DFT results

formula; case; theory; distance from the Nb atom to its nearest neighbour, P (charge +2) [Å]; displacement of the Nb atom from the lattice site (charge +2) [Å]; distance from the Nb atom to its nearest neighbour, P (charge +1) [Å]; displacement of the Nb atom from the lattice site (charge +1) [Å]; distance from the Nb atom to its nearest neighbour, P (charge 0) [Å]; displacement of the Nb atom from the lattice site (charge 0) [Å]
gallium(III) phosphide; point defect Nb_Ga; r2SCAN; 2.41; 0.11; 2.44; 0.10; 2.44; 0.06